Calculated properties

Calculations on Li2Fe3VO8 (space group R-3m) with HSE yield a calculated E$_{g}$ of 2.28 eV. Calculations on PON3F2 (space group P-1) with r²SCAN+rVV10 yield a calculated E$_{g}$ of 5.27 eV.